Relaxed structures from a DFT study of Sc on Si's site at the Si core of the 90° Shockley partial in SiC (F-43m)

They can include metastable forms and reference structures, such as a clean host or a free molecule. Learned potentials proposed many of the starting structures, and made any amorphous part.

The defect in the dipole's cell (C288ScSi287, charge -1), relaxed in r2SCAN:
576
Lattice="15.0888 -15.1411 0.0158 16.9147 15.1411 -0.0209 0 0 12.3218" pbc="T T T"
Si 17.451 -12.287 0.012
C 12.052 -10.415 0.01
Si 13.836 -9.778 0.009
C 8.443 -7.881 0.016
C 13.823 -7.883 0.006
Si 15.609 -7.254 0.006
C 15.645 -5.362 0.005
C 20.925 -5.373 0.007
Si 22.699 -4.784 0.023
Si 6.603 -4.691 0.009
Si 17.433 -4.734 0.004
C 22.753 -2.896 0.025
C 27.848 -2.912 0.008
C 6.525 -2.802 0.003
C 17.539 -2.843 0.001
Si 2.877 -2.192 0.01
Si 14.033 -2.195 0.002
C 2.617 -0.305 0.03
C 14.296 -0.313 0.002
Si 0.812 0.324 0.003
Si 6.007 0.353 0.012
C 16.284 2.213 -0.001
C 27.265 2.159 0.005
C 11.067 2.341 -0.004
Si 18.082 2.844 -0.005
Si 29.041 2.83 -0.007
Si 12.82 2.896 0.002
C 18.155 4.735 0.001
C 23.549 4.684 0.029
C 12.867 4.763 0.008
Si 25.352 5.333 0.004
Si 9.335 5.411 -0.006
Si 14.627 5.377 0.004
Si 19.951 5.357 0.005
C 9.36 7.271 0
C 14.637 7.256 0.007
C 19.967 7.254 0.002
Si 11.111 7.863 0.022
Si 16.4 7.889 0
Si 21.757 7.89 0.006
C 11.088 9.726 0.049
C 16.364 9.776 -0.004
C 21.732 9.79 -0.005
Si 12.83 10.36 0.006
Si 18.128 10.411 -0.007
C 18.031 12.3 -0.016
Si 14.472 12.91 -0.018
Si 10.908 0.497 0.137
Si 23.544 2.758 0.065
Si 24.523 -2.322 0.171
C 25.057 -0.498 0.606
Si 8.821 0.49 1.196
C 26.591 -0.491 1.316
C 9.411 -2.736 1.445
C 13.047 -12.935 1.547
C 14.735 -10.405 1.549
C 20.025 -10.366 1.536
Si 16.505 -9.772 1.548
C 11.13 -7.887 1.546
C 16.49 -7.883 1.546
Si 12.93 -7.253 1.547
Si 18.263 -7.251 1.545
C 12.967 -5.353 1.546
C 18.292 -5.367 1.544
C 7.551 -5.298 1.546
Si 9.368 -4.66 1.505
Si 14.772 -4.728 1.546
Si 20.066 -4.749 1.548
C 20.149 -2.864 1.541
C 14.88 -2.836 1.547
Si 16.697 -2.203 1.539
Si 11.338 -2.149 1.527
C 22.172 -0.379 1.49
C 16.939 -0.316 1.526
Si 18.762 0.314 1.498
Si 30.174 0.313 1.511
C 13.655 2.221 1.542
C 18.964 2.202 1.528
Si 20.796 2.806 1.534
Si 4.951 2.893 1.522
Si 15.428 2.851 1.541
C 15.498 4.738 1.543
C 20.848 4.711 1.543
C 26.243 4.667 1.538
C 10.221 4.793 1.543
Si 6.694 5.428 1.51
Si 11.985 5.378 1.547
Si 17.275 5.37 1.541
C 17.291 7.26 1.541
C 22.668 7.253 1.549
Si 13.748 7.873 1.549
Si 19.071 7.892 1.54
C 13.715 9.751 1.55
C 19.04 9.787 1.536
Si 15.463 10.396 1.537
Si 20.821 10.431 1.534
C 15.371 12.282 1.524
Si 17.11 12.932 1.523
C 16.886 14.823 1.518
Si 14.809 -12.295 1.552
Si 11.131 -9.803 1.551
C 21.762 -7.851 1.56
Si 23.543 -7.289 1.551
Si 7.546 -7.229 1.558
C 23.542 -5.438 1.562
Si 25.292 -4.836 1.626
C 3.823 -2.817 1.555
Si 21.924 -2.27 1.555
Si 26.966 -2.328 1.555
Si 5.611 -2.148 1.572
C 5.331 -0.276 1.623
C 11.762 -0.3 1.589
Si 13.501 0.33 1.559
Si 3.481 0.352 1.565
C 3.219 2.234 1.559
C 8.536 2.239 1.645
Si 26.268 2.728 1.552
Si 10.21 2.933 1.555
Si 22.655 5.331 1.567
C 11.992 7.245 1.559
C 25.264 -2.991 1.716
C 24.384 2.109 1.656
Si 23.92 0.234 1.87
C 9.108 -0.314 2.913
Si 8.61 -2.12 3.028
C 29.277 -0.336 3.01
Si 21.341 0.271 3.019
Si 27.401 0.265 2.963
Si 7.587 2.938 3.037
C 7.575 4.803 3.048
C 15.696 -12.926 3.097
Si 17.444 -12.283 3.104
C 12.048 -10.423 3.088
C 17.387 -10.398 3.092
Si 13.833 -9.782 3.087
Si 19.147 -9.761 3.082
C 8.443 -7.885 3.095
C 13.822 -7.887 3.085
C 19.127 -7.884 3.088
Si 15.608 -7.256 3.085
Si 20.889 -7.259 3.09
Si 10.238 -7.231 3.082
C 15.645 -5.365 3.084
C 20.898 -5.402 3.093
C 10.258 -5.306 3.069
Si 22.667 -4.843 3.094
Si 12.082 -4.704 3.085
Si 17.432 -4.734 3.084
Si 6.654 -4.638 3.094
C 22.675 -3.015 3.091
C 27.848 -2.902 3.103
C 12.167 -2.808 3.095
C 17.536 -2.846 3.08
C 6.649 -2.679 3.094
Si 2.867 -2.196 3.087
Si 14.025 -2.19 3.089
Si 19.325 -2.22 3.078
C 2.619 -0.308 3.087
C 14.302 -0.307 3.11
C 19.548 -0.331 3.057
Si 0.82 0.325 3.072
Si 10.874 0.346 3.097
Si 16.107 0.325 3.085
C 11.056 2.236 3.083
C 16.292 2.214 3.078
C 21.66 2.159 3.096
C 27.24 2.164 3.065
C 5.816 2.35 3.072
Si 18.09 2.843 3.073
Si 29.029 2.819 3.061
Si 12.808 2.854 3.087
C 12.853 4.737 3.087
C 18.162 4.737 3.079
C 23.546 4.682 3.128
Si 25.352 5.329 3.086
Si 9.338 5.395 3.074
Si 14.62 5.364 3.084
Si 19.957 5.36 3.082
C 14.631 7.246 3.087
C 9.336 7.253 3.084
C 19.978 7.265 3.08
Si 11.105 7.845 3.103
Si 16.396 7.883 3.082
Si 21.772 7.906 3.085
C 11.09 9.7 3.13
C 16.36 9.771 3.077
C 21.763 9.827 3.075
Si 12.826 10.357 3.095
Si 18.124 10.408 3.073
C 18.025 12.296 3.064
Si 14.465 12.917 3.056
Si 6.017 0.502 3.21
Si 23.533 2.759 3.185
Si 24.357 -2.347 3.268
C 23.844 -0.512 3.732
Si 8.114 0.509 4.246
C 22.305 -0.499 4.406
C 26.732 -0.381 4.548
C 13.029 -12.939 4.625
Si 14.798 -12.3 4.631
C 14.729 -10.409 4.63
C 20.025 -10.363 4.633
Si 11.148 -9.782 4.628
Si 16.5 -9.772 4.63
C 11.14 -7.876 4.621
C 16.484 -7.885 4.628
C 21.773 -7.876 4.625
Si 18.256 -7.254 4.625
Si 23.544 -7.286 4.639
Si 7.545 -7.233 4.636
Si 12.935 -7.249 4.624
C 12.973 -5.354 4.62
C 18.284 -5.372 4.626
C 23.542 -5.428 4.646
C 7.551 -5.307 4.632
Si 20.057 -4.76 4.627
Si 9.368 -4.671 4.625
Si 14.775 -4.729 4.623
C 20.134 -2.885 4.624
C 3.806 -2.833 4.622
C 9.408 -2.752 4.623
C 14.887 -2.841 4.623
Si 21.906 -2.326 4.613
Si 26.959 -2.273 4.632
Si 16.699 -2.203 4.621
Si 5.577 -2.145 4.626
C 16.943 -0.317 4.62
Si 3.419 0.336 4.644
Si 13.445 0.34 4.648
Si 18.744 0.318 4.603
Si 30.15 0.309 4.571
C 3.245 2.229 4.625
C 13.658 2.221 4.627
C 18.954 2.208 4.616
C 8.441 2.318 4.573
Si 15.434 2.847 4.62
Si 20.777 2.821 4.621
Si 26.337 2.807 4.637
Si 4.975 2.908 4.62
Si 10.2 2.896 4.603
C 15.498 4.736 4.623
C 20.841 4.722 4.627
C 26.278 4.711 4.621
C 10.216 4.766 4.612
Si 22.648 5.342 4.649
Si 6.696 5.4 4.595
Si 11.983 5.367 4.627
Si 17.277 5.367 4.62
C 11.987 7.235 4.64
C 17.291 7.257 4.621
C 22.665 7.258 4.63
Si 13.746 7.866 4.628
Si 19.07 7.888 4.62
C 13.716 9.742 4.628
C 19.037 9.78 4.613
Si 15.461 10.396 4.616
Si 20.815 10.423 4.613
C 15.368 12.286 4.602
Si 17.109 12.932 4.601
C 16.884 14.823 4.584
Si 25.299 -4.828 4.685
C 25.277 -2.974 4.741
Si 11.299 -2.157 4.651
C 5.164 -0.285 4.678
C 11.589 -0.275 4.695
C 24.556 2.142 4.741
Si 24.988 0.259 4.955
C 7.825 -0.296 5.953
Si 21.513 0.262 6.049
C 10.276 -5.34 6.149
Si 8.32 -2.146 6.09
C 19.635 -0.333 6.103
C 29.357 -0.34 6.126
Si 27.565 0.263 6.082
C 21.691 2.16 6.138
C 5.871 2.255 6.144
Si 7.589 2.932 6.097
C 7.574 4.791 6.13
C 18.029 12.298 6.145
Si 14.469 12.907 6.143
C 15.702 -12.926 6.171
Si 17.454 -12.285 6.173
C 12.05 -10.415 6.171
C 17.389 -10.396 6.169
Si 13.833 -9.777 6.171
Si 19.146 -9.744 6.165
C 8.443 -7.885 6.177
C 13.82 -7.882 6.167
C 19.133 -7.868 6.166
Si 15.606 -7.252 6.168
Si 20.904 -7.254 6.164
Si 10.243 -7.245 6.163
C 15.643 -5.361 6.167
C 20.924 -5.377 6.169
Si 22.698 -4.787 6.185
Si 6.601 -4.698 6.17
Si 12.092 -4.719 6.161
Si 17.43 -4.732 6.165
C 22.752 -2.899 6.186
C 27.844 -2.917 6.169
C 6.524 -2.81 6.164
C 12.2 -2.829 6.16
C 17.538 -2.842 6.162
Si 2.874 -2.195 6.17
Si 14.036 -2.198 6.163
Si 19.335 -2.215 6.154
C 2.611 -0.309 6.19
C 14.303 -0.316 6.164
Si 0.808 0.322 6.163
Si 16.098 0.324 6.152
Si 6.052 0.359 6.173
C 16.293 2.212 6.159
C 27.262 2.157 6.166
C 11.086 2.343 6.153
Si 18.087 2.845 6.156
Si 23.544 2.757 6.226
Si 29.037 2.829 6.155
Si 12.835 2.897 6.161
C 18.157 4.736 6.162
C 23.549 4.683 6.189
C 12.871 4.764 6.168
Si 25.351 5.331 6.165
Si 9.341 5.382 6.15
Si 14.631 5.378 6.165
Si 19.952 5.357 6.166
C 9.338 7.241 6.16
C 14.637 7.256 6.168
C 19.967 7.254 6.163
Si 11.101 7.848 6.182
Si 16.4 7.888 6.161
Si 21.756 7.888 6.167
C 11.08 9.714 6.209
C 16.363 9.775 6.157
C 21.731 9.787 6.156
Si 12.825 10.353 6.167
Si 18.127 10.41 6.153
Si 24.522 -2.325 6.332
Si 10.923 0.498 6.294
C 25.055 -0.5 6.768
Si 8.818 0.498 7.31
C 26.589 -0.494 7.478
C 9.415 -2.756 7.598
C 8.456 2.314 7.589
C 13.043 -12.936 7.705
Si 14.805 -12.295 7.708
C 14.733 -10.405 7.708
C 20.027 -10.369 7.693
Si 11.13 -9.804 7.713
Si 16.503 -9.77 7.708
C 11.13 -7.889 7.708
C 16.487 -7.882 7.706
C 21.772 -7.88 7.7
Si 12.93 -7.254 7.709
Si 18.259 -7.25 7.706
Si 23.543 -7.297 7.714
Si 7.545 -7.233 7.719
C 12.967 -5.354 7.709
C 18.29 -5.366 7.704
C 23.54 -5.445 7.721
C 7.551 -5.304 7.705
Si 9.37 -4.671 7.663
Si 14.772 -4.729 7.708
Si 20.064 -4.747 7.705
C 20.148 -2.862 7.7
C 3.823 -2.816 7.714
C 14.88 -2.836 7.709
Si 21.923 -2.27 7.715
Si 26.964 -2.33 7.716
Si 11.339 -2.155 7.684
Si 16.697 -2.202 7.701
Si 5.61 -2.146 7.725
C 22.172 -0.379 7.651
C 11.766 -0.305 7.744
C 16.94 -0.316 7.689
Si 3.479 0.343 7.722
Si 13.506 0.328 7.717
Si 18.763 0.314 7.661
Si 30.171 0.312 7.671
C 3.254 2.228 7.692
C 13.67 2.219 7.696
C 18.965 2.202 7.691
Si 26.267 2.727 7.713
Si 20.797 2.806 7.695
Si 4.982 2.9 7.68
Si 10.207 2.939 7.681
Si 15.437 2.85 7.699
C 15.5 4.738 7.704
C 20.848 4.711 7.704
C 26.242 4.666 7.7
C 10.22 4.791 7.701
Si 22.655 5.33 7.728
Si 6.696 5.399 7.674
Si 11.988 5.377 7.707
Si 17.277 5.37 7.702
C 11.988 7.242 7.719
C 17.292 7.26 7.702
C 22.667 7.251 7.71
Si 13.746 7.871 7.709
Si 19.071 7.892 7.701
C 13.713 9.749 7.71
C 19.04 9.787 7.696
Si 15.461 10.395 7.698
Si 20.821 10.431 7.695
C 15.369 12.28 7.685
Si 17.108 12.93 7.684
C 16.883 14.82 7.677
Si 25.29 -4.84 7.788
C 5.33 -0.262 7.765
C 24.383 2.108 7.818
C 25.263 -2.995 7.877
Si 23.92 0.233 8.03
C 9.107 -0.319 9.018
Si 27.401 0.265 9.124
Si 7.597 2.928 9.141
C 15.697 -12.926 9.242
Si 17.446 -12.285 9.243
C 12.048 -10.423 9.25
C 17.388 -10.399 9.245
Si 13.833 -9.782 9.249
Si 19.149 -9.763 9.245
C 13.822 -7.887 9.247
C 19.128 -7.886 9.242
Si 15.608 -7.256 9.247
Si 20.89 -7.262 9.237
Si 10.237 -7.231 9.245
C 15.645 -5.365 9.246
C 20.898 -5.404 9.241
C 10.258 -5.306 9.231
Si 12.081 -4.704 9.247
Si 17.431 -4.734 9.245
C 17.536 -2.846 9.242
C 6.648 -2.681 9.245
Si 2.866 -2.197 9.248
Si 19.325 -2.22 9.239
Si 8.61 -2.121 9.166
C 2.618 -0.309 9.244
C 19.548 -0.332 9.218
C 29.277 -0.336 9.172
Si 0.82 0.324 9.228
Si 10.867 0.344 9.242
Si 16.106 0.325 9.247
Si 21.341 0.271 9.18
C 11.059 2.233 9.2
C 16.291 2.213 9.241
C 27.24 2.163 9.226
C 5.824 2.343 9.229
Si 18.09 2.843 9.236
Si 29.029 2.819 9.221
Si 12.81 2.853 9.228
C 12.851 4.736 9.245
C 18.161 4.737 9.24
C 7.576 4.796 9.206
Si 25.352 5.329 9.248
Si 9.337 5.391 9.24
Si 14.619 5.363 9.244
Si 19.957 5.36 9.244
C 14.631 7.246 9.246
C 9.336 7.25 9.246
C 19.977 7.265 9.241
Si 16.396 7.883 9.242
Si 21.772 7.906 9.245
C 16.36 9.771 9.238
C 21.762 9.827 9.235
Si 18.124 10.407 9.234
C 18.024 12.295 9.224
Si 14.465 12.917 9.217
C 8.442 -7.885 9.257
Si 22.667 -4.844 9.254
Si 6.653 -4.639 9.25
C 22.676 -3.016 9.25
C 27.848 -2.903 9.264
C 12.166 -2.807 9.256
Si 14.024 -2.189 9.251
C 14.3 -0.307 9.272
C 21.66 2.159 9.258
Si 23.533 2.758 9.347
C 23.546 4.682 9.29
Si 11.104 7.843 9.266
C 11.09 9.699 9.292
Si 12.825 10.357 9.256
Si 24.357 -2.347 9.429
Si 6.016 0.491 9.367
C 23.845 -0.511 9.893
Si 8.123 0.488 10.364
C 8.547 2.231 10.51
C 22.305 -0.499 10.566
C 26.734 -0.379 10.709
Si 30.153 0.31 10.731
Si 10.214 2.887 10.732
C 16.888 14.825 10.744
C 13.032 -12.938 10.783
Si 14.804 -12.301 10.787
C 14.731 -10.409 10.789
C 20.025 -10.366 10.792
Si 11.149 -9.781 10.79
Si 16.503 -9.775 10.789
C 11.14 -7.874 10.784
C 16.487 -7.887 10.787
C 21.766 -7.851 10.766
Si 18.26 -7.256 10.785
Si 23.544 -7.28 10.802
Si 7.544 -7.231 10.797
Si 12.936 -7.248 10.786
C 12.972 -5.352 10.783
C 18.287 -5.374 10.786
C 23.544 -5.422 10.806
C 7.55 -5.302 10.792
Si 20.06 -4.763 10.784
Si 25.301 -4.825 10.847
Si 9.365 -4.662 10.783
Si 14.775 -4.729 10.785
C 20.135 -2.888 10.782
C 3.805 -2.837 10.782
C 14.886 -2.84 10.785
C 9.403 -2.736 10.778
Si 21.906 -2.327 10.773
Si 26.96 -2.271 10.794
Si 5.575 -2.151 10.78
Si 11.295 -2.152 10.809
Si 16.698 -2.203 10.783
C 5.159 -0.305 10.821
C 16.942 -0.317 10.783
Si 3.42 0.34 10.801
Si 13.434 0.341 10.807
Si 18.743 0.317 10.765
C 3.215 2.231 10.76
C 13.642 2.222 10.784
C 18.952 2.207 10.779
Si 15.425 2.847 10.78
Si 20.777 2.821 10.783
Si 26.338 2.808 10.798
Si 4.95 2.894 10.781
C 15.495 4.736 10.783
C 20.841 4.722 10.788
C 26.278 4.712 10.783
C 10.213 4.763 10.774
Si 22.648 5.342 10.81
Si 6.698 5.423 10.763
Si 11.979 5.366 10.789
Si 17.274 5.366 10.781
C 11.989 7.236 10.8
C 17.29 7.256 10.781
C 22.665 7.259 10.791
Si 13.747 7.866 10.788
Si 19.069 7.887 10.781
C 13.717 9.743 10.789
C 19.036 9.779 10.774
Si 15.462 10.397 10.777
Si 20.814 10.421 10.774
C 15.37 12.287 10.763
Si 17.111 12.933 10.762
C 25.278 -2.971 10.901
C 11.577 -0.27 10.851
C 24.557 2.143 10.902
Si 24.989 0.26 11.115
C 7.819 -0.262 12.118
Si 21.514 0.261 12.21
Si 27.567 0.265 12.243
Sc 7.597 2.893 12.24
C 15.698 -12.926 12.331
C 17.39 -10.397 12.33
Si 19.15 -9.747 12.326
C 19.136 -7.868 12.326
Si 10.242 -7.24 12.324
Si 20.907 -7.249 12.325
C 10.273 -5.33 12.31
Si 12.091 -4.714 12.322
C 12.195 -2.823 12.321
Si 19.337 -2.218 12.315
Si 8.318 -2.124 12.251
C 19.635 -0.335 12.264
C 29.361 -0.337 12.287
Si 16.093 0.324 12.313
C 5.654 2.158 12.315
C 21.692 2.16 12.299
C 7.57 4.979 12.301
